First-principles data

At the r²SCAN+rVV10 level, 1L-PtTe2/1L-PtSe2 shows an interlayer binding energy of 15.32 meV Å⁻², a d_interlayer of 3.517 Å and an interface dipole of -0.187 eV.
According to r²SCAN+rVV10, the LuPd(111) [Pm-3m]/As2Te3(100) [C2/m] interface (remark: this method failed a lab check: work of separation) has an ideal work of separation of 2.47 J/m2.